Relaxed structures from a DFT study of interstitial O near the interface of monoclinic ZrO2(001) on amorphous SiO2

They can include metastable forms and reference structures, such as a clean host or a free molecule. Learned potentials proposed many of the starting structures, and made any amorphous part.

A periodic cell (O179Si39Zr50, charge -1, net moment 1 μB), relaxed in r2SCAN:
268
Lattice="11.5549 0 0 0.1303 11.6515 0 0 0 26.6745" pbc="T T T"
O 10.621 1.828 0.1
O 0.563 4.101 0.051
O 2.913 8.68 0.102
O 8.028 8.891 0.11
O 3.498 11.389 0.06
O 1.183 6.786 0.182
O 6.234 4.172 0.292
O 2.812 2.268 0.487
O 9.766 5.335 0.534
O 0.613 9.374 0.49
O 7.522 0.225 0.664
Zr 5.742 11.466 0.715
O 5.47 7.018 0.856
Zr 3.531 6.793 1.032
Zr 10.1 9.071 0.987
Zr 0.822 2.229 1.243
Zr 7.848 4.5 1.227
Zr 9.218 0.776 1.416
Zr 4.798 3.19 1.396
Zr 0.16 5.614 1.591
Zr 2.463 10.16 1.563
O 3.654 4.868 1.747
Zr 6.89 8.015 1.687
O 1.234 0.301 1.781
O 8.403 2.692 1.802
O 5.933 9.772 1.9
O 10.761 7.409 2.011
O 5.541 1.433 2.377
O 10.225 10.761 2.401
O 7.827 6.186 2.458
O 0.935 3.792 2.556
O 3.349 8.425 2.599
O 8.713 8.717 2.732
O 10.931 1.737 2.756
O 6.36 4.013 2.822
O 1.777 6.31 2.788
O 3.942 11.038 2.774
O 10.441 5.153 3.238
O 8.258 0.57 3.337
O 3.586 2.84 3.251
O 1.274 9.797 3.268
O 6.009 7.649 3.568
Zr 7.216 2.295 3.732
Zr 2.664 4.616 3.73
Zr 9.598 7.02 3.735
Zr 0.373 11.641 3.688
Zr 4.929 9.418 3.81
Zr 4.041 1.028 4.063
Zr 8.758 10.373 4.121
Zr 10.964 3.372 4.178
Zr 6.38 5.694 4.174
Zr 1.817 7.988 4.155
O 1.98 0.759 4.435
O 8.951 3.062 4.514
O 4.366 5.425 4.461
O 6.743 10.184 4.46
O 11.345 7.583 4.587
O 5.931 1.31 5.075
O 1.33 3.657 5.128
O 8.302 5.966 5.12
O 10.652 10.64 5.051
O 3.696 8.296 5.194
O 11.275 1.48 5.367
O 6.68 3.775 5.4
O 2.104 6.112 5.436
O 9.049 8.442 5.391
O 4.44 10.802 5.382
O 3.634 2.055 5.934
O 1.382 9.045 5.921
O 10.593 4.42 5.986
O 8.388 11.309 6.044
O 6.019 6.465 6.09
Zr 1.627 1.735 6.341
Zr 8.556 4.079 6.387
Zr 3.978 6.39 6.427
Zr 10.951 8.69 6.387
Zr 6.388 10.976 6.429
Zr 10.022 0.43 6.751
Zr 5.37 2.744 6.752
Zr 0.787 5.109 6.823
Zr 7.748 7.364 6.766
O 6.484 8.962 6.847
Zr 3.149 9.724 6.779
O 2.155 11.523 7.077
O 9.039 2.257 7.15
O 4.39 4.538 7.177
O 11.418 6.922 7.286
O 10.976 10.351 7.642
O 6.259 1.07 7.708
O 1.665 3.394 7.753
O 8.651 5.683 7.799
O 4.018 8.002 7.824
O 0.147 1.309 7.99
O 7.081 3.65 8.037
O 4.749 10.596 7.976
O 2.475 5.95 8.084
O 9.383 8.25 8.084
O 1.985 9.354 8.526
O 4.302 2.427 8.595
O 9.15 0.238 8.656
O 11.238 4.757 8.672
O 6.698 7.064 8.667
O 7.287 10.373 8.688
Zr 5.777 8.891 8.94
Zr 1.075 11.18 8.942
Zr 7.992 1.889 8.975
Zr 3.359 4.228 9.033
Zr 10.31 6.587 9.139
Zr 4.774 0.569 9.346
Zr 0.163 2.933 9.418
Zr 9.268 9.945 9.377
Zr 7.168 5.25 9.453
Zr 2.521 7.621 9.484
O 2.73 0.202 9.75
O 5.152 4.946 9.929
O 9.72 2.513 9.95
O 0.537 7.168 9.975
O 11.251 10.225 10.22
O 6.643 0.908 10.333
O 7.486 9.066 10.267
O 2.029 3.202 10.362
O 9.011 5.43 10.443
O 4.438 7.832 10.45
O 0.457 1 10.598
O 7.397 3.35 10.604
O 5.245 10.333 10.599
O 2.861 5.644 10.687
O 9.79 7.93 10.855
O 4.341 1.637 11.136
O 2.094 8.988 11.13
O 8.944 11.063 11.179
O 11.343 3.938 11.331
Zr 2.318 1.221 11.589
O 6.754 6.258 11.638
Zr 9.278 3.693 11.665
Zr 4.752 6.011 11.688
Zr 0.096 8.359 11.762
Zr 7.095 10.507 11.806
Zr 10.776 11.648 11.843
Zr 6.163 2.244 11.85
Zr 3.842 9.582 11.923
Zr 1.562 4.659 12.089
Zr 8.483 7.138 12.518
O 3.052 11.27 12.46
O 5.015 3.895 12.567
O 1.477 6.979 12.6
O 11.032 9.958 12.746
O 7.718 8.93 12.755
O 9.672 1.675 12.894
O 2.547 2.934 12.929
O 7.228 0.711 12.992
O 7.66 3.132 13.133
O 3.992 7.861 13.084
O 0.643 0.641 13.203
O 9.454 5.031 13.163
O 5.472 10.614 13.207
O 3.315 5.508 13.341
O 10.585 7.182 13.336
Si 4.01 3.13 13.61
Si 2.716 6.99 13.637
O 4.767 1.62 13.699
Si 8.277 1.751 13.73
O 0.495 4.886 13.731
Si 10.685 5.672 14.028
Si 5.011 0.079 14.329
O 1.54 9.893 14.315
O 8.172 6.946 14.524
Si 0.772 11.363 14.512
O 3.92 3.596 15.114
O 2.26 7.48 15.123
O 10.824 11.093 15.117
O 3.896 11.162 15.147
O 8.194 1.715 15.36
O 6.106 0.274 15.494
O 10.492 5.414 15.626
Si 1.576 8.874 15.593
O 9.015 9.181 15.707
O 1.452 0.379 15.778
Si 8.322 7.712 15.915
O 11.593 8.736 16.063
Si 10.413 9.866 16.102
Si 6.883 1.413 16.314
Si 2.861 11.211 16.362
O 5.987 2.765 16.54
Si 4.596 3.618 16.564
O 6.862 7.879 16.572
O 2.436 9.674 16.729
O 4.771 5.186 16.906
O 9.162 6.958 17.114
Si 10.374 5.893 17.159
O 3.491 2.975 17.548
O 3.365 0.311 17.634
O 0.209 6.586 17.62
O 10.323 10.468 17.588
O 7.219 0.791 17.773
O 4.631 7.768 17.755
Si 6.14 8.385 17.904
Si 4.24 6.212 18.046
O 6.378 9.976 17.966
O 10.135 4.732 18.312
O 2.663 6.073 18.281
Si 3.059 1.697 18.42
O 1.489 1.723 18.772
Si 7.077 11.187 18.786
Si 1.216 6.451 18.867
Si 10.132 10.733 19.154
O 6.689 7.791 19.326
O 5.03 5.738 19.374
O 8.527 10.82 19.443
O 10.787 0.439 19.543
O 3.992 1.744 19.724
O 1.301 7.841 19.669
Si 10.815 4.444 19.787
O 0.644 5.293 19.845
Si 0.378 1.506 19.935
O 5.988 11.499 19.942
O 10.828 9.536 20.007
O 11.154 2.902 20.092
Si 6.197 6.506 20.174
O 7.445 5.523 20.406
O 1.825 10.25 20.502
Si 0.724 9.046 20.55
Si 4.836 0.815 20.732
O 9.856 4.891 21.016
O 1.184 1.021 21.28
O 3.69 0.018 21.598
O 5.838 1.772 21.552
Si 8.383 5.043 21.631
O 5.535 6.884 21.615
Si 2.216 11.352 21.643
O 5.274 4.258 22.072
O 0.575 8.586 22.101
O 7.788 3.616 22.195
Si 6.278 3.038 22.432
Si 5.094 5.751 22.688
O 8.358 6.205 22.784
O 1.752 10.703 23.078
O 3.599 5.874 23.219
Si 0.783 9.424 23.472
O 6.095 2.496 23.953
O 6.07 5.869 23.974
O 10.903 9.902 24.015
Si 7.471 6.637 24.09
O 7.21 8.209 24.325
O 10.224 0.691 24.391
O 1.73 4.711 24.42
O 11.369 2.977 24.472
O 8.391 10.461 24.547
O 3.576 1.425 24.634
O 1.381 8.481 24.64
Si 3.245 5.189 24.658
O 10.8 5.496 24.808
Si 9.915 10.845 24.861
Si 4.844 2.431 24.963
O 4.168 3.892 24.997
Si 0.351 4.365 25.121
Si 11.215 1.595 25.257
O 8.237 6.054 25.399
Si 7.378 9.471 25.355
O 1.157 1.02 25.679
O 3.483 6.218 25.822
Si 9.797 6.241 25.837
O 6.045 10.262 25.771
Si 2.786 1.062 26.013
O 10.236 7.758 26.042
Si 1.413 8.276 26.244
O 5.284 1.827 26.417
O 10.07 10.839 26.475

A periodic cell (O179Si39Zr50, charge -2), relaxed in r2SCAN:
268
Lattice="11.5549 0 0 0.1303 11.6515 0 0 0 26.6745" pbc="T T T"
O 10.693 1.807 0.056
O 0.578 4.103 0.057
O 2.936 8.696 0.111
O 8.051 8.894 0.103
O 3.579 11.408 0.097
O 1.213 6.79 0.194
O 7.549 0.361 0.294
O 6.3 4.202 0.384
O 2.797 2.277 0.473
O 9.761 5.321 0.549
O 0.626 9.371 0.487
Zr 5.831 11.503 0.672
O 5.477 7.083 0.825
Zr 10.126 9.04 0.979
Zr 3.556 6.802 1.053
Zr 9.203 0.735 1.248
Zr 0.841 2.233 1.263
Zr 7.905 4.445 1.353
Zr 4.871 3.185 1.477
Zr 0.172 5.615 1.604
Zr 2.491 10.166 1.588
Zr 6.892 8.03 1.713
O 1.265 0.308 1.798
O 8.486 2.616 1.817
O 3.724 4.891 1.794
O 6.003 9.837 1.939
O 10.783 7.403 2.024
O 5.507 1.373 2.36
O 10.25 10.776 2.355
O 7.816 6.181 2.506
O 0.939 3.797 2.564
O 3.363 8.422 2.614
O 8.742 8.71 2.708
O 10.933 1.728 2.753
O 1.788 6.306 2.8
O 3.909 10.999 2.846
O 7.99 0.333 2.881
O 6.437 3.897 2.926
O 3.559 2.832 3.245
O 10.435 5.15 3.234
O 1.259 9.792 3.262
O 5.995 7.636 3.564
Zr 2.672 4.62 3.748
Zr 0.358 11.646 3.69
Zr 7.357 2.037 3.811
Zr 9.599 7.022 3.757
Zr 4.952 9.431 3.844
Zr 8.781 10.429 4.03
Zr 4.004 1.027 4.083
Zr 10.952 3.361 4.187
Zr 6.404 5.649 4.215
Zr 1.821 8.006 4.169
O 1.949 0.747 4.464
O 8.942 3.104 4.511
O 4.383 5.4 4.505
O 11.358 7.593 4.601
O 6.826 10.107 4.559
O 10.58 10.62 5.038
O 5.829 1.361 5.069
O 1.311 3.664 5.132
O 8.298 5.974 5.15
O 3.704 8.306 5.204
O 8.229 0.522 5.314
O 11.228 1.462 5.359
O 2.112 6.119 5.442
O 9.052 8.409 5.374
O 4.479 10.795 5.397
O 6.678 3.821 5.505
O 3.586 2.101 5.946
O 1.4 9.089 5.928
O 10.585 4.449 5.987
O 6.022 6.541 6.119
Zr 1.568 1.752 6.345
Zr 8.538 4.135 6.42
Zr 3.978 6.405 6.434
Zr 10.933 8.733 6.38
Zr 6.63 11.047 6.41
Zr 9.807 0.45 6.739
Zr 5.344 2.766 6.745
Zr 0.769 5.14 6.822
Zr 7.747 7.44 6.809
Zr 3.184 9.773 6.772
O 6.498 9.027 7.048
O 8.48 10.583 7.14
O 2.204 11.567 7.103
O 9.037 2.34 7.219
O 4.383 4.566 7.2
O 11.442 6.957 7.289
O 11.043 10.419 7.63
O 6.324 1.109 7.715
O 1.651 3.43 7.762
O 8.635 5.737 7.839
O 3.992 8.025 7.825
O 0.13 1.355 7.976
O 4.854 10.642 8.01
O 7.061 3.713 8.095
O 2.467 5.976 8.101
O 9.446 8.252 8.073
O 2.023 9.403 8.549
O 4.291 2.446 8.597
O 11.224 4.789 8.68
O 9.212 0.402 8.817
O 6.72 7.119 8.786
Zr 1.05 11.224 8.907
Zr 7.961 1.986 9.015
Zr 3.324 4.248 9.035
Zr 5.655 8.873 8.989
Zr 10.29 6.61 9.137
Zr 9.34 10.063 9.196
Zr 4.718 0.608 9.336
Zr 0.14 2.954 9.407
Zr 7.133 5.285 9.507
Zr 2.477 7.651 9.483
O 7.395 9.694 9.691
O 2.709 0.237 9.761
O 5.114 4.945 9.944
O 9.702 2.64 9.961
O 0.519 7.19 9.98
O 11.261 10.21 10.202
O 6.614 0.877 10.323
O 2.006 3.199 10.373
O 8.98 5.474 10.521
O 4.397 7.805 10.464
O 0.422 1.016 10.582
O 7.367 3.347 10.648
O 5.15 10.318 10.595
O 2.824 5.634 10.705
O 9.748 7.937 10.838
O 4.322 1.647 11.158
O 2.074 8.993 11.16
O 8.969 11.032 11.18
O 11.33 3.961 11.361
Zr 2.284 1.225 11.587
O 6.711 6.178 11.64
Zr 9.268 3.698 11.702
Zr 4.71 5.992 11.705
Zr 7.08 10.544 11.651
Zr 11.624 8.365 11.752
Zr 10.759 11.633 11.817
Zr 6.14 2.23 11.87
Zr 3.816 9.587 11.966
Zr 1.543 4.651 12.102
Zr 8.476 7.093 12.419
O 7.526 8.806 12.382
O 3.047 11.29 12.485
O 4.993 3.874 12.598
O 1.455 6.982 12.608
O 11.032 9.961 12.758
O 9.659 1.673 12.886
O 2.523 2.918 12.947
O 7.223 0.693 12.97
O 3.971 7.848 13.108
O 0.635 0.652 13.182
O 7.635 3.116 13.167
O 9.429 5.019 13.213
O 5.493 10.607 13.169
O 10.568 7.173 13.298
O 3.287 5.499 13.363
Si 3.986 3.096 13.624
Si 2.688 6.984 13.646
O 4.752 1.593 13.725
Si 8.265 1.729 13.723
O 0.486 4.892 13.76
Si 10.676 5.684 14.026
Si 5.023 0.038 14.312
O 1.541 9.895 14.309
O 8.161 7.054 14.457
Si 0.789 11.376 14.487
O 3.891 3.568 15.129
O 2.233 7.478 15.135
O 3.936 11.064 15.145
O 10.851 11.13 15.132
O 8.195 1.678 15.358
O 6.109 0.245 15.489
O 10.482 5.453 15.629
Si 1.551 8.876 15.585
O 1.51 0.399 15.726
O 8.993 9.255 15.695
Si 8.311 7.771 15.866
O 11.56 8.741 16.033
Si 10.41 9.899 16.093
Si 6.88 1.387 16.306
Si 2.88 11.192 16.335
O 5.982 2.741 16.532
O 6.85 7.913 16.534
Si 4.592 3.599 16.562
O 2.394 9.68 16.734
O 4.776 5.17 16.897
Si 10.355 5.947 17.149
O 9.149 7.018 17.077
O 3.393 0.304 17.599
O 3.496 2.971 17.568
O 0.19 6.635 17.625
O 10.343 10.475 17.593
O 4.627 7.756 17.735
O 7.214 0.776 17.773
Si 6.135 8.379 17.882
Si 4.233 6.2 18.026
O 6.36 9.97 17.982
O 2.652 6.068 18.247
O 10.117 4.779 18.299
Si 3.069 1.671 18.408
O 1.496 1.674 18.754
Si 1.216 6.468 18.849
Si 7.077 11.176 18.792
Si 10.138 10.726 19.158
O 6.694 7.763 19.291
O 5.011 5.731 19.363
O 8.531 10.802 19.438
O 10.778 0.438 19.562
O 3.993 1.714 19.716
O 1.334 7.853 19.656
Si 10.812 4.457 19.759
O 0.638 5.31 19.826
Si 0.383 1.502 19.922
O 11.172 2.912 20.033
O 10.841 9.529 20.008
O 6.004 11.495 19.962
Si 6.194 6.49 20.153
O 7.439 5.5 20.376
Si 0.745 9.046 20.546
O 1.828 10.265 20.492
Si 4.84 0.808 20.741
O 9.853 4.872 20.997
O 1.188 1.034 21.274
O 3.691 0.015 21.607
O 5.826 1.777 21.561
Si 8.379 5.036 21.609
O 5.544 6.882 21.592
Si 2.215 11.36 21.644
O 5.268 4.265 22.063
O 0.617 8.569 22.091
O 7.783 3.614 22.179
Si 6.272 3.047 22.438
Si 5.1 5.761 22.68
O 8.362 6.209 22.744
O 1.749 10.702 23.069
O 3.61 5.911 23.217
Si 0.799 9.408 23.468
O 6.106 2.519 23.961
O 6.09 5.869 23.951
O 10.899 9.864 23.973
Si 7.493 6.635 24.069
O 7.235 8.204 24.302
O 10.28 0.665 24.36
O 1.74 4.761 24.424
O 11.481 2.936 24.455
O 8.402 10.446 24.514
O 3.616 1.432 24.649
O 1.402 8.484 24.644
Si 3.257 5.225 24.661
O 10.79 5.437 24.812
Si 9.927 10.826 24.821
Si 4.857 2.467 24.98
O 4.181 3.923 24.968
Si 0.379 4.346 25.127
Si 11.3 1.547 25.226
Si 7.392 9.459 25.346
O 8.258 6.043 25.36
O 1.216 0.919 25.634
O 3.508 6.24 25.831
Si 9.799 6.204 25.841
O 6.043 10.216 25.758
Si 2.825 1.054 26.028
O 10.258 7.718 26.044
Si 1.443 8.279 26.255
O 5.293 1.896 26.44
O 10.093 10.809 26.431

A periodic cell (O179Si39Zr50, charge -2), relaxed in r2SCAN:
268
Lattice="11.5549 0 0 0.1303 11.6515 0 0 0 26.6745" pbc="T T T"
O 2.932 8.65 0.123
O 8.047 8.873 0.1
O 10.939 1.66 0.193
O 0.579 4.154 0.225
O 6.401 4.165 0.247
O 1.204 6.794 0.205
O 0.636 9.393 0.526
O 9.798 5.415 0.592
O 7.549 0.315 0.704
Zr 5.773 11.515 0.726
O 5.446 7.02 0.994
Zr 10.123 9.094 0.997
Zr 3.486 6.794 1.138
Zr 7.966 4.553 1.275
Zr 9.327 0.839 1.407
Zr 4.99 3.268 1.379
Zr 1.173 2.307 1.476
Zr 2.499 10.208 1.562
Zr 0.19 5.659 1.691
Zr 6.904 8.049 1.7
O 1.268 0.274 1.843
O 8.526 2.744 1.812
O 3.773 4.814 1.858
O 5.989 9.829 1.902
O 10.79 7.464 2.062
O 5.599 1.587 2.421
O 10.266 10.805 2.413
O 7.852 6.256 2.493
O 3.023 2.453 2.559
O 3.399 8.496 2.613
O 0.934 3.956 2.738
O 8.733 8.775 2.739
O 4.015 11.142 2.708
O 11.018 1.781 2.827
O 6.449 4.092 2.808
O 1.891 6.367 2.764
O 8.298 0.623 3.332
O 10.375 5.185 3.274
O 1.323 9.807 3.329
O 6.091 7.76 3.613
Zr 0.379 11.644 3.711
Zr 7.221 2.329 3.755
Zr 2.841 4.424 3.77
Zr 9.586 7.061 3.76
Zr 4.924 9.497 3.769
Zr 3.944 1.196 4.071
Zr 1.844 7.976 4.147
Zr 8.762 10.43 4.116
Zr 10.983 3.394 4.22
Zr 6.372 5.791 4.189
O 4.356 5.764 4.386
O 1.956 0.804 4.497
O 6.75 10.2 4.484
O 8.963 3.081 4.561
O 4.244 3.215 4.577
O 11.353 7.596 4.615
O 5.963 1.292 5.071
O 10.649 10.628 5.094
O 1.365 3.581 5.227
O 8.296 6.022 5.172
O 3.688 8.361 5.201
O 4.411 10.822 5.349
O 11.231 1.468 5.42
O 6.71 3.845 5.399
O 9.051 8.477 5.423
O 2.084 6.093 5.458
O 10.606 4.459 6.02
O 1.391 8.991 5.986
O 8.366 11.418 5.985
O 6.019 6.621 6.14
O 3.615 1.629 6.298
Zr 6.319 11.129 6.322
Zr 1.59 1.726 6.417
Zr 8.55 4.121 6.39
Zr 3.958 6.469 6.386
Zr 10.961 8.688 6.393
Zr 5.236 2.83 6.604
Zr 9.979 0.43 6.755
Zr 0.808 5.108 6.831
Zr 7.765 7.445 6.824
Zr 3.127 9.761 6.767
O 4.308 4.595 7.122
O 6.764 9.229 7.141
O 1.982 11.429 7.072
O 9.063 2.29 7.203
O 11.413 6.916 7.313
O 6.252 1.12 7.691
O 10.932 10.369 7.721
O 1.658 3.397 7.826
O 8.642 5.745 7.832
O 4.03 8.057 7.817
O 7.074 3.713 8.019
O 4.81 10.65 7.965
O 0.095 1.31 8.055
O 2.454 6.001 8.117
O 9.427 8.272 8.111
O 8.863 0.114 8.592
O 4.385 2.57 8.641
O 2.019 9.377 8.591
O 11.215 4.755 8.707
O 6.71 7.135 8.76
Zr 7.93 1.931 8.923
Zr 3.332 4.272 9.041
Zr 5.697 8.92 8.979
Zr 1.076 11.186 8.961
Zr 10.304 6.583 9.138
Zr 4.72 0.676 9.275
Zr 0.134 2.939 9.449
Zr 7.143 5.278 9.45
Zr 9.431 9.949 9.397
Zr 2.498 7.629 9.505
O 2.702 0.326 9.678
O 7.44 9.623 9.8
O 5.126 5.014 9.911
O 9.686 2.464 9.971
O 0.518 7.178 10.012
O 6.61 0.866 10.302
O 11.305 10.208 10.292
O 2.01 3.226 10.404
O 8.99 5.448 10.482
O 4.424 7.833 10.468
O 7.354 3.348 10.58
O 5.16 10.34 10.564
O 0.445 0.999 10.652
O 2.838 5.657 10.721
O 9.746 7.979 10.845
O 4.326 1.644 11.134
O 2.089 8.957 11.193
O 9.007 11.07 11.22
O 11.309 3.935 11.354
Zr 2.314 1.246 11.595
O 6.737 6.207 11.648
Zr 9.249 3.687 11.652
Zr 4.738 6.007 11.703
Zr 7.089 10.564 11.667
Zr 6.148 2.235 11.826
Zr 11.644 8.35 11.797
Zr 10.668 0.003 11.925
Zr 3.851 9.563 11.948
Zr 1.546 4.652 12.105
O 3.015 11.258 12.406
Zr 8.461 7.118 12.468
O 7.566 8.859 12.476
O 5.004 3.89 12.552
O 1.457 6.967 12.653
O 11.042 9.94 12.806
O 9.671 1.673 12.929
O 7.218 0.706 12.962
O 2.539 2.93 12.959
O 7.634 3.119 13.114
O 3.997 7.823 13.104
O 9.417 4.989 13.187
O 5.465 10.628 13.161
O 0.659 0.659 13.274
O 10.555 7.14 13.311
O 3.296 5.481 13.365
Si 4.011 3.135 13.611
O 4.762 1.621 13.698
Si 8.257 1.745 13.718
O 0.47 4.856 13.749
Si 2.714 6.969 13.663
Si 10.655 5.637 14.024
Si 5.017 0.071 14.303
O 1.563 9.901 14.355
O 8.141 7.009 14.49
Si 0.796 11.369 14.567
O 3.96 3.613 15.115
O 3.904 11.154 15.133
O 2.278 7.473 15.152
O 10.846 11.098 15.166
O 8.175 1.714 15.348
O 6.11 0.252 15.475
O 10.461 5.395 15.626
Si 1.598 8.869 15.619
O 9.026 9.186 15.705
O 1.48 0.371 15.836
Si 8.315 7.721 15.903
O 11.612 8.73 16.084
Si 10.426 9.854 16.124
Si 6.879 1.387 16.308
Si 2.901 11.194 16.378
O 5.977 2.729 16.569
Si 4.596 3.599 16.578
O 6.866 7.875 16.591
O 2.473 9.659 16.751
O 4.783 5.157 16.958
O 9.157 6.957 17.098
Si 10.356 5.878 17.157
O 3.459 2.953 17.523
O 3.421 0.294 17.644
O 0.198 6.559 17.617
O 10.319 10.431 17.616
O 7.243 0.751 17.751
O 4.632 7.739 17.772
Si 6.14 8.357 17.93
O 6.371 9.95 17.994
Si 4.231 6.189 18.081
O 10.11 4.72 18.313
O 2.648 6.056 18.288
Si 3.067 1.678 18.419
O 1.496 1.669 18.767
Si 7.082 11.171 18.788
Si 1.197 6.427 18.872
Si 10.126 10.704 19.178
O 4.993 5.731 19.428
O 6.673 7.76 19.357
O 8.522 10.8 19.458
O 10.782 0.412 19.552
O 4.008 1.774 19.714
O 1.269 7.81 19.681
Si 10.795 4.415 19.785
O 0.624 5.263 19.841
Si 0.382 1.473 19.933
O 6 11.526 19.928
O 10.804 9.505 20.034
O 11.157 2.873 20.067
Si 6.176 6.484 20.224
O 7.423 5.494 20.432
O 1.804 10.223 20.463
Si 0.707 9.019 20.572
Si 4.843 0.831 20.722
O 9.834 4.847 21.015
O 1.19 0.988 21.272
O 3.828 11.641 21.532
O 5.83 1.776 21.564
Si 2.231 11.313 21.608
Si 8.372 5.023 21.657
O 5.531 6.86 21.67
O 5.259 4.243 22.133
O 0.562 8.574 22.123
O 7.775 3.605 22.234
Si 6.268 3.02 22.485
Si 5.101 5.734 22.763
O 8.369 6.203 22.789
O 1.833 10.628 23.026
O 3.623 5.895 23.327
Si 0.789 9.439 23.486
O 6.094 2.441 23.988
O 6.116 5.831 24.018
O 10.919 9.998 23.974
Si 7.498 6.636 24.114
O 7.183 8.203 24.334
O 10.108 0.772 24.482
O 3.659 1.235 24.487
O 1.727 4.772 24.533
O 8.391 10.434 24.518
O 11.56 2.886 24.626
Si 3.261 5.154 24.744
O 1.362 8.507 24.67
Si 4.788 2.334 24.942
O 4.136 3.801 24.946
O 10.809 5.392 24.886
Si 9.894 10.882 24.855
O 1.121 0.492 25.203
Si 11.338 1.446 25.298
Si 0.402 4.31 25.278
O 8.296 6.092 25.41
Si 7.386 9.469 25.361
Si 2.641 0.839 25.722
O 6.078 10.294 25.797
Si 9.857 6.256 25.86
O 3.574 6.085 25.969
O 10.304 7.775 26.037
Si 1.42 8.285 26.277
O 5.19 1.839 26.448
O 10.043 10.815 26.469
O 2.413 2.193 26.583
O 3.461 11.355 26.666
